Ti7LaO12 (Pca2_1, orthorhombic)
functional: r²SCAN+U
crystallographic density Dx: 4.70 g/cm3
energy above the lowest-energy combination of other phases: 92 meV per atom